Relaxed structures from a DFT study of the reaction InMe3 → InMe2* + Me* (dissociative adsorption) on bare monoclinic HfO2(-111)

They can include metastable forms, forms that only their symmetry keeps from distorting, and reference structures, such as a clean host or a free molecule. Many lattices were held, and may come from another functional. Learned potentials proposed many of the starting structures, and made any amorphous part.

A slab (3 C, 9 H, 36 Hf, 1 In and 72 O atoms), relaxed in r2SCAN+rVV10 with the first 36 atoms held:
121
Lattice="11.8704 0 0 -4.9449 11.0328 0 0 0 25" pbc="T T F"
O 7.924 3.174 6
O 2.319 6.852 6
O -3.286 10.529 6
O 10.59 0.416 6.448
O 4.985 4.093 6.448
O -0.62 7.771 6.448
O 4.385 0.5 6.553
O -1.22 4.177 6.553
O 5.045 7.855 6.553
O 8.164 0.628 6.949
Hf 9.442 2.306 6.904
O 2.559 4.306 6.949
Hf 3.837 5.984 6.904
O -3.046 7.983 6.949
Hf -1.768 9.662 6.904
O 1.771 1.988 7.136
O 8.036 5.665 7.136
O 2.431 9.343 7.136
Hf 3.79 2.556 7.16
Hf -1.815 6.234 7.16
Hf 4.451 9.911 7.16
Hf 6.25 0.095 7.445
Hf 0.579 0.316 7.425
Hf 0.645 3.773 7.445
Hf 6.844 3.994 7.425
Hf 6.91 7.45 7.445
Hf 1.239 7.671 7.425
O 5.826 2.098 7.943
O 0.221 5.776 7.943
O 6.486 9.454 7.943
O -0.571 2.208 8.154
O 5.695 5.886 8.154
O 0.09 9.564 8.154
O 8.513 3.06 8.492
O 2.908 6.738 8.492
O -2.697 10.416 8.492
O 3.733 2.88 9.128
O -1.871 6.565 9.129
O 4.398 10.246 9.131
O 6.633 0.183 9.504
O 1.028 3.858 9.496
O 7.294 7.536 9.499
O 0.23 0.261 9.73
O 6.492 3.938 9.725
O 0.888 7.625 9.731
Hf 5.49 2.025 10.03
Hf -0.12 5.705 10.027
Hf 6.148 9.38 10.028
O 4.22 0.427 10.228
O -1.39 4.107 10.201
O 4.879 7.784 10.2
Hf -0.284 2.241 10.268
Hf 5.98 5.917 10.271
Hf 0.365 9.604 10.307
Hf 8.537 3.533 10.502
Hf 2.932 7.212 10.484
Hf -2.67 10.885 10.504
O 9.644 1.673 10.569
O 4.031 5.355 10.559
O -1.581 9.025 10.561
Hf 8.374 0.088 10.739
Hf 2.765 3.761 10.731
Hf -2.841 7.427 10.739
O 1.762 1.833 11.043
O 8.023 5.509 11.038
O 2.427 9.197 11.039
O 7.222 1.921 11.283
O 1.616 5.608 11.264
O -3.986 9.277 11.278
O 4.52 2.916 11.617
O -1.087 6.572 11.632
O 5.177 10.242 11.634
O -0.263 2.718 12.272
O 5.996 6.37 12.283
O 0.367 9.987 12.333
O 8.81 3.56 12.628
O 3.212 7.258 12.607
O -2.369 10.919 12.651
O 2.42 3.698 12.805
O -3.195 7.337 12.817
O 3.087 11.029 12.822
Hf 1.398 1.789 13.324
Hf 7.598 1.992 13.349
Hf 7.673 5.448 13.343
Hf 1.997 5.685 13.321
Hf 2.095 9.103 13.267
Hf -3.596 9.34 13.326
O 0.226 0.101 13.62
Hf 4.458 3.24 13.583
O 6.48 3.774 13.649
Hf -1.143 6.893 13.605
Hf 5.131 10.574 13.603
O 0.889 7.46 13.669
O 5.66 1.444 13.772
O 0.088 5.14 13.811
O 6.361 8.82 13.827
Hf -1.195 3.47 13.863
Hf 5.078 7.145 13.87
Hf -0.592 10.854 13.965
O 9.498 1.58 14.192
O 3.862 5.29 14.213
O -1.724 8.892 14.188
O 3.256 1.743 14.263
O -2.337 5.354 14.319
O 3.935 9.031 14.311
O 0.323 2.599 14.764
O 6.593 6.274 14.774
O 1.107 9.973 14.768
H -2.144 10.878 15.735
H 7.886 1.451 16.015
H 6.378 2.385 16.289
C -1.314 10.957 16.456
C 7.017 1.586 16.674
In 0.993 10.731 16.773
H 3.424 0.875 16.957
H -1.534 10.138 17.152
H 7.417 1.904 17.639
H 0.634 8.207 17.703
C 1.216 9.044 18.096
H 2.263 8.743 18.17
H 0.854 9.279 19.098

A slab (3 C, 9 H, 36 Hf, 1 In and 72 O atoms), relaxed in r2SCAN+rVV10 with the first 36 atoms held:
121
Lattice="11.8704 0 0 -4.9449 11.0328 0 0 0 25" pbc="T T F"
O 7.924 3.174 6
O 2.319 6.852 6
O -3.286 10.529 6
O 10.59 0.416 6.448
O 4.985 4.093 6.448
O -0.62 7.771 6.448
O 4.385 0.5 6.553
O -1.22 4.177 6.553
O 5.045 7.855 6.553
O 8.164 0.628 6.949
Hf 9.442 2.306 6.904
O 2.559 4.306 6.949
Hf 3.837 5.984 6.904
O -3.046 7.983 6.949
Hf -1.768 9.662 6.904
O 1.771 1.988 7.136
O 8.036 5.665 7.136
O 2.431 9.343 7.136
Hf 3.79 2.556 7.16
Hf -1.815 6.234 7.16
Hf 4.451 9.911 7.16
Hf 6.25 0.095 7.445
Hf 0.579 0.316 7.425
Hf 0.645 3.773 7.445
Hf 6.844 3.994 7.425
Hf 6.91 7.45 7.445
Hf 1.239 7.671 7.425
O 5.826 2.098 7.943
O 0.221 5.776 7.943
O 6.486 9.454 7.943
O -0.571 2.208 8.154
O 5.695 5.886 8.154
O 0.09 9.564 8.154
O 8.513 3.06 8.492
O 2.908 6.738 8.492
O -2.697 10.416 8.492
O 3.734 2.879 9.129
O -1.87 6.565 9.129
O 4.398 10.245 9.131
O 6.633 0.183 9.504
O 1.028 3.858 9.496
O 7.295 7.536 9.499
O 0.23 0.261 9.73
O 6.493 3.938 9.726
O 0.888 7.624 9.732
Hf 5.49 2.025 10.03
Hf -0.12 5.704 10.028
Hf 6.147 9.38 10.029
O 4.219 0.427 10.228
O -1.39 4.107 10.202
O 4.88 7.784 10.201
Hf -0.284 2.241 10.268
Hf 5.98 5.916 10.271
Hf 0.365 9.604 10.307
Hf 8.537 3.533 10.502
Hf 2.933 7.211 10.484
Hf -2.67 10.885 10.504
O 9.644 1.673 10.568
O 4.032 5.354 10.559
O -1.581 9.025 10.561
Hf 8.374 0.088 10.738
Hf 2.765 3.76 10.732
Hf -2.841 7.427 10.739
O 1.762 1.832 11.044
O 8.024 5.509 11.039
O 2.427 9.196 11.039
O 7.222 1.921 11.283
O 1.617 5.607 11.265
O -3.986 9.277 11.279
O 4.521 2.914 11.62
O -1.088 6.572 11.632
O 5.177 10.243 11.634
O -0.265 2.714 12.274
O 5.995 6.367 12.284
O 0.367 9.989 12.331
O 8.811 3.559 12.627
O 3.213 7.256 12.606
O -2.37 10.918 12.651
O 2.42 3.696 12.805
O -3.194 7.337 12.818
O 3.089 11.029 12.82
Hf 1.399 1.788 13.325
Hf 7.598 1.99 13.348
Hf 7.673 5.448 13.345
Hf 1.997 5.684 13.322
Hf 2.096 9.101 13.263
Hf -3.596 9.34 13.326
O 0.226 0.101 13.624
Hf 4.46 3.239 13.585
Hf -1.142 6.892 13.604
Hf 5.131 10.573 13.603
O 6.483 3.773 13.654
O 0.889 7.459 13.667
O 5.663 1.446 13.782
O 0.088 5.139 13.809
O 6.36 8.819 13.822
Hf -1.196 3.469 13.865
Hf 5.077 7.144 13.87
Hf -0.59 10.853 13.967
O 9.493 1.58 14.199
O 3.862 5.289 14.213
O -1.722 8.891 14.189
O 3.257 1.742 14.264
O -2.336 5.352 14.319
O 3.935 9.029 14.311
O 0.325 2.6 14.766
O 6.593 6.275 14.775
O 1.11 9.974 14.76
H -2.147 10.868 15.742
H 7.879 1.413 16.091
H 6.357 2.323 16.361
C -1.313 10.953 16.458
C 7.001 1.526 16.744
In 0.987 10.665 16.785
H 3.439 0.881 16.945
H -1.544 10.148 17.168
H 0.56 8.106 17.54
H 7.381 1.832 17.721
H 2.227 8.539 17.98
C 1.19 8.883 17.979
H 0.879 9.044 19.013

A slab (3 C, 9 H, 36 Hf, 1 In and 72 O atoms), relaxed in r2SCAN+rVV10 with the first 36 atoms held:
121
Lattice="11.8704 0 0 -4.9449 11.0328 0 0 0 25" pbc="T T F"
O 7.924 3.174 6
O 2.319 6.852 6
O -3.286 10.529 6
O 10.59 0.416 6.448
O 4.985 4.093 6.448
O -0.62 7.771 6.448
O 4.385 0.5 6.553
O -1.22 4.177 6.553
O 5.045 7.855 6.553
O 8.164 0.628 6.949
Hf 9.442 2.306 6.904
O 2.559 4.306 6.949
Hf 3.837 5.984 6.904
O -3.046 7.983 6.949
Hf -1.768 9.662 6.904
O 1.771 1.988 7.136
O 8.036 5.665 7.136
O 2.431 9.343 7.136
Hf 3.79 2.556 7.16
Hf -1.815 6.234 7.16
Hf 4.451 9.911 7.16
Hf 6.25 0.095 7.445
Hf 0.579 0.316 7.425
Hf 0.645 3.773 7.445
Hf 6.844 3.994 7.425
Hf 6.91 7.45 7.445
Hf 1.239 7.671 7.425
O 5.826 2.098 7.943
O 0.221 5.776 7.943
O 6.486 9.454 7.943
O -0.571 2.208 8.154
O 5.695 5.886 8.154
O 0.09 9.564 8.154
O 8.513 3.06 8.492
O 2.908 6.738 8.492
O -2.697 10.416 8.492
O 3.731 2.877 9.132
O -1.873 6.558 9.129
O 4.406 10.248 9.127
O 6.627 0.188 9.501
O 1.031 3.86 9.501
O 7.294 7.536 9.499
O 0.231 0.26 9.735
O 6.489 3.937 9.723
O 0.884 7.618 9.733
Hf 5.483 2.024 10.029
Hf -0.12 5.706 10.029
Hf 6.151 9.379 10.031
O 4.218 0.425 10.245
O -1.388 4.105 10.201
O 4.882 7.781 10.2
Hf -0.28 2.241 10.271
Hf 5.979 5.913 10.27
Hf 0.357 9.602 10.308
Hf 8.539 3.535 10.497
Hf 2.937 7.206 10.478
O -1.591 9.023 10.549
Hf -2.671 10.881 10.518
O 9.646 1.673 10.568
O 4.031 5.351 10.562
Hf 8.376 0.09 10.721
Hf 2.764 3.755 10.743
Hf -2.845 7.429 10.738
O 8.017 5.504 11.035
O 2.438 9.197 10.994
O 1.765 1.831 11.05
O 7.22 1.92 11.272
O 1.622 5.614 11.273
O -3.991 9.278 11.288
O 4.524 2.908 11.63
O -1.098 6.568 11.628
O 5.17 10.236 11.635
O -0.262 2.709 12.277
O 5.984 6.35 12.29
O 0.36 9.918 12.329
O 8.815 3.562 12.619
O 3.222 7.294 12.621
O -2.393 10.919 12.684
O 2.417 3.697 12.813
O -3.226 7.326 12.806
O 3.088 11.017 12.799
Hf 2.046 9.098 13.187
Hf 1.401 1.78 13.338
Hf 7.592 1.985 13.324
Hf 7.683 5.438 13.33
Hf 1.994 5.688 13.329
Hf -3.604 9.337 13.34
O 0.199 0.099 13.632
Hf 4.463 3.24 13.598
O 6.489 3.775 13.641
Hf -1.155 6.895 13.6
Hf 5.12 10.587 13.601
O 0.881 7.449 13.663
O 0.094 5.131 13.818
O 6.308 8.82 13.815
O 5.687 1.464 13.858
Hf -1.192 3.471 13.863
Hf 5.087 7.12 13.882
O -1.743 8.846 14.15
Hf -0.603 10.883 14.078
O 9.468 1.58 14.199
O 3.864 5.291 14.215
O 3.255 1.757 14.276
O -2.339 5.348 14.317
O 3.873 9.084 14.456
O 0.309 2.587 14.773
O 6.599 6.266 14.776
O 1.184 9.974 14.769
C -1.153 10.763 16.25
H 1.434 7.105 16.332
In 2.536 9.569 16.363
H -2.219 10.946 16.449
H 9.095 0.737 16.719
H 7.379 1.192 16.696
H -0.896 9.797 16.699
H 4.333 0.52 16.796
H 3.139 6.936 16.821
C 2.228 7.525 16.955
C 8.101 0.462 17.074
H 1.927 7.448 18
H 8.091 0.495 18.164

A slab (3 C, 9 H, 36 Hf, 1 In and 72 O atoms), relaxed in r2SCAN+rVV10 with the first 36 atoms held:
121
Lattice="11.8704 0 0 -4.9449 11.0328 0 0 0 25" pbc="T T F"
O 7.924 3.174 6
O 2.319 6.852 6
O -3.286 10.529 6
O 10.59 0.416 6.448
O 4.985 4.093 6.448
O -0.62 7.771 6.448
O 4.385 0.5 6.553
O -1.22 4.177 6.553
O 5.045 7.855 6.553
O 8.164 0.628 6.949
Hf 9.442 2.306 6.904
O 2.559 4.306 6.949
Hf 3.837 5.984 6.904
O -3.046 7.983 6.949
Hf -1.768 9.662 6.904
O 1.771 1.988 7.136
O 8.036 5.665 7.136
O 2.431 9.343 7.136
Hf 3.79 2.556 7.16
Hf -1.815 6.234 7.16
Hf 4.451 9.911 7.16
Hf 6.25 0.095 7.445
Hf 0.579 0.316 7.425
Hf 0.645 3.773 7.445
Hf 6.844 3.994 7.425
Hf 6.91 7.45 7.445
Hf 1.239 7.671 7.425
O 5.826 2.098 7.943
O 0.221 5.776 7.943
O 6.486 9.454 7.943
O -0.571 2.208 8.154
O 5.695 5.886 8.154
O 0.09 9.564 8.154
O 8.513 3.06 8.492
O 2.908 6.738 8.492
O -2.697 10.416 8.492
O 3.731 2.877 9.133
O -1.873 6.558 9.129
O 4.406 10.249 9.127
O 6.627 0.188 9.501
O 1.031 3.859 9.501
O 7.294 7.537 9.5
O 0.231 0.26 9.736
O 6.489 3.937 9.724
O 0.884 7.617 9.733
Hf 5.484 2.024 10.028
Hf -0.119 5.706 10.028
Hf 6.151 9.379 10.03
O 4.218 0.425 10.245
O -1.388 4.105 10.202
O 4.882 7.781 10.199
Hf -0.28 2.241 10.271
Hf 5.979 5.913 10.27
Hf 0.358 9.602 10.308
Hf 8.54 3.535 10.496
Hf 2.937 7.206 10.478
O -1.59 9.023 10.55
Hf -2.671 10.881 10.518
O 9.647 1.673 10.569
O 4.031 5.351 10.562
Hf 8.377 0.09 10.72
Hf 2.764 3.755 10.743
Hf -2.844 7.429 10.737
O 8.018 5.504 11.034
O 2.438 9.197 10.993
O 1.765 1.831 11.051
O 7.22 1.921 11.272
O 1.622 5.613 11.273
O -3.99 9.279 11.288
O 4.523 2.907 11.631
O -1.098 6.567 11.628
O 5.171 10.236 11.635
O -0.262 2.71 12.277
O 5.985 6.352 12.288
O 0.361 9.921 12.328
O 8.816 3.562 12.62
O 3.223 7.294 12.62
O -2.392 10.92 12.683
O 2.417 3.697 12.815
O -3.225 7.326 12.805
O 3.089 11.017 12.798
Hf 2.047 9.098 13.184
Hf 1.401 1.78 13.338
Hf 7.593 1.985 13.324
Hf 7.684 5.438 13.328
Hf 1.995 5.688 13.329
Hf -3.603 9.338 13.339
O 0.2 0.1 13.633
Hf 4.464 3.241 13.598
O 6.489 3.776 13.639
Hf -1.155 6.896 13.599
Hf 5.122 10.586 13.601
O 0.881 7.451 13.657
O 0.095 5.133 13.82
O 6.309 8.821 13.814
O 5.688 1.465 13.86
Hf -1.191 3.473 13.863
Hf 5.088 7.12 13.881
O -1.741 8.845 14.149
Hf -0.601 10.884 14.077
O 9.467 1.58 14.201
O 3.865 5.291 14.213
O 3.256 1.757 14.277
O -2.339 5.349 14.317
O 3.874 9.083 14.454
O 0.309 2.587 14.773
O 6.6 6.266 14.774
O 1.188 9.976 14.768
C -1.153 10.757 16.249
H 1.369 7.129 16.329
In 2.536 9.557 16.361
H -2.224 10.915 16.446
H 9.07 0.743 16.675
H 3.091 6.896 16.725
H -0.878 9.792 16.693
H 4.315 0.52 16.802
H 7.35 1.165 16.793
C 2.206 7.507 16.923
C 8.111 0.438 17.095
H 1.958 7.407 17.98
H 8.182 0.438 18.183

A slab (3 C, 9 H, 36 Hf, 1 In and 72 O atoms), relaxed in r2SCAN+rVV10 with the first 36 atoms held:
121
Lattice="11.8704 0 0 -4.9449 11.0328 0 0 0 25" pbc="T T F"
O 7.925 3.174 6
O 2.319 6.852 6
O -3.286 10.529 6
O 10.59 0.415 6.448
O 4.985 4.093 6.448
O -0.62 7.771 6.448
O 4.385 0.5 6.553
O -1.22 4.177 6.553
O 5.045 7.855 6.553
O 8.164 0.628 6.949
Hf 9.442 2.306 6.904
O 2.559 4.306 6.949
Hf 3.837 5.984 6.904
O -3.046 7.983 6.949
Hf -1.768 9.662 6.904
O 1.771 1.988 7.136
O 8.036 5.665 7.136
O 2.431 9.343 7.136
Hf 3.791 2.556 7.16
Hf -1.815 6.234 7.16
Hf 4.451 9.911 7.16
Hf 6.25 0.095 7.445
Hf 0.579 0.316 7.425
Hf 0.645 3.773 7.445
Hf 6.844 3.994 7.425
Hf 6.91 7.45 7.445
Hf 1.239 7.671 7.425
O 5.826 2.099 7.943
O 0.221 5.776 7.943
O 6.486 9.454 7.943
O -0.571 2.208 8.154
O 5.695 5.886 8.154
O 0.089 9.564 8.154
O 8.513 3.061 8.492
O 2.908 6.738 8.492
O -2.697 10.416 8.492
O 3.736 2.895 9.132
O -1.868 6.567 9.13
O 4.398 10.243 9.127
O 6.633 0.182 9.496
O 1.033 3.86 9.5
O 7.295 7.537 9.5
O 0.228 0.262 9.727
O 6.492 3.949 9.733
O 0.888 7.616 9.73
Hf 5.48 2.032 10.035
Hf -0.117 5.701 10.028
Hf 6.15 9.38 10.028
O 4.214 0.43 10.194
O -1.388 4.108 10.191
O 4.875 7.786 10.201
Hf -0.282 2.242 10.27
Hf 5.97 5.93 10.299
Hf 0.376 9.599 10.267
Hf 8.539 3.534 10.484
Hf 2.935 7.215 10.499
Hf -2.672 10.891 10.499
O 9.642 1.675 10.565
O 4.031 5.353 10.579
O -1.568 9.027 10.566
Hf 8.372 0.081 10.729
Hf -2.834 7.441 10.735
Hf 2.774 3.747 10.753
O 1.76 1.835 11.04
O 8.024 5.518 11.041
O 2.421 9.194 11.033
O 7.227 1.927 11.257
O 1.621 5.599 11.276
O -3.991 9.27 11.275
O -1.09 6.562 11.638
O 5.182 10.25 11.629
O 4.511 2.884 11.651
O -0.265 2.71 12.277
O 5.996 6.4 12.317
O 0.395 10.071 12.272
O 8.829 3.582 12.603
O 3.226 7.265 12.638
O -2.393 10.911 12.611
O 8.028 0.016 12.804
O 2.412 3.663 12.837
O -3.175 7.352 12.822
Hf 1.411 1.774 13.335
Hf 7.604 2.006 13.307
Hf 7.702 5.432 13.262
Hf 2.004 5.679 13.313
Hf 2.061 9.149 13.321
Hf -3.608 9.349 13.33
O 0.219 0.103 13.626
O 6.491 3.788 13.59
Hf -1.141 6.899 13.61
O 0.878 7.466 13.617
Hf 5.126 10.598 13.594
Hf 4.46 3.215 13.651
O 5.702 1.461 13.812
O 0.092 5.151 13.831
Hf -1.184 3.472 13.867
Hf 5.023 7.18 13.945
O 6.354 8.815 13.867
Hf -0.536 10.825 13.865
O 3.889 5.255 14.133
O 9.471 1.608 14.205
O -1.741 8.949 14.217
O 3.262 1.648 14.307
O -2.339 5.353 14.309
O 3.925 9.089 14.264
O 0.329 2.596 14.768
O 6.655 6.234 14.774
O 0.985 9.953 14.764
H 5.596 2.977 15.898
H 3.338 7.237 15.878
H 3.954 3.683 16.195
C 4.993 3.632 16.542
C 4.223 7.232 16.532
In 5.854 5.644 16.709
H 4.509 8.274 16.695
H 4.961 3.112 17.503
H 3.789 6.894 17.485
H 8.392 5.835 17.649
C 7.445 6.183 18.069
H 7.499 7.266 18.19
H 7.317 5.727 19.053

A slab (3 C, 9 H, 36 Hf, 1 In and 72 O atoms), relaxed in r2SCAN+rVV10 with the first 36 atoms held:
121
Lattice="11.8704 0 0 -4.9449 11.0328 0 0 0 25" pbc="T T F"
O 7.925 3.174 6
O 2.319 6.852 6
O -3.286 10.529 6
O 10.59 0.415 6.448
O 4.985 4.093 6.448
O -0.62 7.771 6.448
O 4.385 0.5 6.553
O -1.22 4.177 6.553
O 5.045 7.855 6.553
O 8.164 0.628 6.949
Hf 9.442 2.306 6.904
O 2.559 4.306 6.949
Hf 3.837 5.984 6.904
O -3.046 7.983 6.949
Hf -1.768 9.662 6.904
O 1.771 1.988 7.136
O 8.036 5.665 7.136
O 2.431 9.343 7.136
Hf 3.791 2.556 7.16
Hf -1.815 6.234 7.16
Hf 4.451 9.911 7.16
Hf 6.25 0.095 7.445
Hf 0.579 0.316 7.425
Hf 0.645 3.773 7.445
Hf 6.844 3.994 7.425
Hf 6.91 7.45 7.445
Hf 1.239 7.671 7.425
O 5.826 2.099 7.943
O 0.221 5.776 7.943
O 6.486 9.454 7.943
O -0.571 2.208 8.154
O 5.695 5.886 8.154
O 0.089 9.564 8.154
O 8.513 3.061 8.492
O 2.908 6.738 8.492
O -2.697 10.416 8.492
O 3.742 2.905 9.127
O -1.87 6.581 9.141
O 4.399 10.243 9.129
O 6.636 0.177 9.493
O 1.026 3.865 9.499
O 7.304 7.536 9.504
O 0.226 0.258 9.731
O 6.496 3.947 9.732
O 0.891 7.622 9.73
Hf 5.485 2.026 10.027
Hf 6.155 9.372 10.03
Hf -0.138 5.717 10.057
O 4.21 0.435 10.174
O -1.396 4.108 10.191
O 4.874 7.786 10.186
Hf -0.284 2.247 10.263
Hf 5.986 5.93 10.274
Hf 0.368 9.6 10.264
Hf 8.536 3.538 10.497
Hf 2.936 7.204 10.488
Hf -2.676 10.897 10.489
O 9.641 1.671 10.564
O 4.042 5.353 10.58
O -1.566 9.038 10.585
Hf 8.378 0.086 10.727
Hf 2.762 3.758 10.735
Hf -2.807 7.423 10.787
O 1.759 1.847 11.021
O 2.421 9.189 11.041
O 8.023 5.522 11.064
O 7.215 1.911 11.265
O 1.623 5.6 11.273
O -3.983 9.268 11.286
O 4.509 2.877 11.64
O 5.173 10.237 11.636
O -1.092 6.561 11.682
O -0.259 2.726 12.265
O 6.006 6.43 12.279
O 0.422 10.127 12.26
O 8.815 3.539 12.591
O 3.214 7.266 12.617
O -2.386 10.959 12.597
O 8.031 0.003 12.817
O 2.422 3.685 12.822
O -3.155 7.369 12.898
Hf 2.108 9.114 13.249
Hf 1.401 1.805 13.329
Hf 7.602 2 13.318
Hf 7.672 5.456 13.326
Hf 1.99 5.688 13.323
Hf -3.609 9.384 13.329
O 0.213 0.128 13.602
Hf 4.461 3.235 13.607
O 6.476 3.79 13.601
O 0.871 7.485 13.571
Hf 5.123 10.589 13.604
O 0.095 5.149 13.838
Hf -1.145 6.905 13.769
Hf -0.571 10.864 13.817
O 5.701 1.47 13.865
Hf -1.205 3.47 13.85
Hf 5.081 7.155 13.882
O 6.355 8.847 13.864
O 9.469 1.597 14.212
O 3.88 5.274 14.185
O -1.74 9.066 14.212
O 3.266 1.689 14.302
O -2.36 5.275 14.268
O 3.918 9.053 14.293
O 0.32 2.602 14.762
O 6.597 6.276 14.77
O 0.963 9.894 14.75
H -2.112 6.964 16.017
H 2.566 6.786 16.057
H -0.739 5.851 16.244
C -1.047 6.9 16.296
In 0.513 8.602 16.476
C 2.392 7.557 16.819
H 3.235 8.25 16.804
H -1.382 10.523 16.941
H -1.124 7.093 17.376
C -0.523 10.188 17.535
H 5.08 0.012 17.7
H 2.375 7.041 17.782
H -0.913 9.864 18.503

A slab (3 C, 9 H, 36 Hf, 1 In and 72 O atoms), relaxed in r2SCAN+rVV10 with the first 36 atoms held:
121
Lattice="11.8704 0 0 -4.9449 11.0328 0 0 0 25" pbc="T T F"
O 7.925 3.174 6
O 2.319 6.852 6
O -3.286 10.529 6
O 10.59 0.415 6.448
O 4.985 4.093 6.448
O -0.62 7.771 6.448
O 4.385 0.5 6.553
O -1.22 4.177 6.553
O 5.045 7.855 6.553
O 8.164 0.628 6.949
Hf 9.442 2.306 6.904
O 2.559 4.306 6.949
Hf 3.837 5.984 6.904
O -3.046 7.983 6.949
Hf -1.768 9.662 6.904
O 1.771 1.988 7.136
O 8.036 5.665 7.136
O 2.431 9.343 7.136
Hf 3.791 2.556 7.16
Hf -1.815 6.234 7.16
Hf 4.451 9.911 7.16
Hf 6.25 0.095 7.445
Hf 0.579 0.316 7.425
Hf 0.645 3.773 7.445
Hf 6.844 3.994 7.425
Hf 6.91 7.45 7.445
Hf 1.239 7.671 7.425
O 5.826 2.099 7.943
O 0.221 5.776 7.943
O 6.486 9.454 7.943
O -0.571 2.208 8.154
O 5.695 5.886 8.154
O 0.089 9.564 8.154
O 8.513 3.061 8.492
O 2.908 6.738 8.492
O -2.697 10.416 8.492
O 3.741 2.901 9.125
O -1.866 6.573 9.13
O 4.398 10.257 9.132
O 6.64 0.184 9.499
O 1.027 3.863 9.496
O 7.297 7.537 9.497
O 0.227 0.265 9.729
O 6.495 3.941 9.734
O 0.889 7.622 9.729
Hf 5.492 2.024 10.033
Hf -0.121 5.704 10.031
Hf 6.143 9.384 10.029
O 4.216 0.429 10.178
O -1.394 4.108 10.196
O 4.87 7.787 10.173
Hf -0.284 2.245 10.271
Hf 5.974 5.925 10.269
Hf 0.378 9.604 10.272
Hf 8.536 3.519 10.498
Hf 2.932 7.221 10.496
Hf -2.671 10.898 10.497
O 9.646 1.673 10.577
O 4.042 5.353 10.589
O -1.565 9.032 10.575
Hf 2.764 3.756 10.733
Hf -2.832 7.448 10.734
Hf 8.368 0.083 10.756
O 1.76 1.843 11.033
O 8.03 5.513 11.039
O 2.422 9.199 11.046
O 7.226 1.916 11.289
O 1.619 5.604 11.272
O -3.987 9.279 11.271
O 4.481 2.856 11.621
O -1.089 6.568 11.639
O 5.17 10.234 11.645
O -0.242 2.743 12.273
O 6.031 6.469 12.263
O 0.406 10.099 12.275
O 8.835 3.576 12.627
O 3.237 7.254 12.614
O -2.38 10.931 12.61
O 8.03 0.02 12.846
O 2.431 3.691 12.825
O -3.17 7.364 12.818
Hf 7.718 5.443 13.243
Hf 1.421 1.787 13.332
Hf 2.008 5.692 13.322
Hf 2.069 9.158 13.342
Hf -3.597 9.364 13.325
Hf 7.613 2.022 13.376
O 6.444 3.831 13.421
O 0.226 0.114 13.607
Hf 4.461 3.238 13.583
Hf -1.136 6.913 13.614
O 0.884 7.48 13.602
Hf 5.134 10.587 13.615
O 5.695 1.502 13.838
O 0.101 5.167 13.842
Hf 5.064 7.167 13.847
Hf -1.17 3.475 13.87
O 6.373 8.826 13.873
Hf -0.53 10.848 13.866
O 9.538 1.581 14.17
O 3.891 5.292 14.193
O -1.729 8.967 14.206
O 3.271 1.684 14.308
O -2.334 5.367 14.287
O 3.937 9.031 14.305
O 6.623 6.239 14.745
O 0.351 2.607 14.766
O 0.989 9.972 14.767
H 8.152 3.458 15.47
H 6.563 2.757 15.966
C 7.42 3.358 16.288
H -3.075 7.443 16.62
In 6.923 5.472 16.834
H 4.162 5.292 17.037
H 4.652 6.997 17.007
H 7.929 2.818 17.091
H -2.276 6.011 17.296
C 4.891 6.008 17.422
C 8.696 6.632 17.351
H 8.647 7.083 18.344
H 4.76 6.087 18.504
